PBEsol run on Zn2Cd4Se3Te3 [Cm, no. 8] finished: conduction-band effective mass = 0.06 m0
LDA run on MoPt2Se6 [C2/m] finished: magnetic moment per atom = 0.16 μB/atom
r²SCAN run on CoCN2 [P63/mmc, no. 194] finished: mean atomic volume = 8.9 Å3/atom
r²SCAN run on PdNi5Te6Se2 [R3m, no. 160], P = 2 GPa finished: calculated bandgap energy = 0.00 eV
HISS+SOC run on C4H12F4O2S2Sn2 [P-1, no. 2] finished: calculated direct band gap = 5.897 eV
PBEsol run on La4Zn4InSn3 [Pm] finished: formation energy from the elements = -0.58 eV per atom
SCAN+rVV10 run on NbFe2Ni5 [I4/mmm, no. 139] finished: magnetic moment per atom = 0.82 μB/atom
r²SCAN run on V3Cr4Si [Pmmm] finished: mean atomic volume = 12.0 Å3/atom
rVV10 run on Hf4NbS8Te2 [P3m1, no. 156] (remark: without LO-TO splitting) finished: highest phonon wavenumber at q = 0 (without LO–TO splitting) = 320 cm^-1
MACE-MPA-0 (machine-learned potential) run on WCo5 [Cmmm], -1.2% biaxial strain in the (001) plane finished: mean atomic volume = 11.2 Å3/atom
AM05 run on CrPt5P [P4/mmm], spins 120° spiral finished: magnetic moment per atom = 0.00 μB/atom
rVV10 run on Ni2CoCuIn8 [P422, no. 89] finished: near-Fermi-level density of states (DOS, window half-width ≈ 0.4 eV) = 0.576 states/eV per atom
WC run on MgYRh2Sn2 [P-3m1, no. 164], fixed MgYRh2Ge2 cell finished: near-Fermi-level density of states (DOS, window half-width ≈ 0.2 eV) = 0.419 states/eV per atom
LDA run on C4H8N10O8 [P-1, no. 2], P = 1 GPa (remark: doubtful) finished: orientationally averaged effective hole mass (harmonic average) = 5.311 m0
mBJ run on Cu3NbSe3Te [R3m, no. 160] finished: strong-absorption onset (α = 10 μm⁻¹) = 2.040 eV, R at 589 nm = 36.27 %, optical constant n at 589 nm = 3.900, 589 nm extinction coefficient = 0.684, optical constant n at 193 nm = 1.977, 193 nm extinction coefficient = 1.518
MS2 run on Cr4Mo3 [C2/m, no. 12] finished: mean atomic volume = 13.2 Å3/atom